Computed values

## 4H-SiC (space group P63mc), As on Si's site next to B on C's site, 4H polytype, charge +1, spin 1/2, on the quasi-cubic site of C and the quasi-cubic site of Si, about C1 symmetry, nucleus: Si with 3 C at 1.87 to 1.90 Å and 1 B at 2.00 Å, 2.0 Å from the atom with the most spin
PBEsol on HSE06 geometries results
remark: probably depends on the cell's size
Voronoi spin population of the atom: 0.047 electrons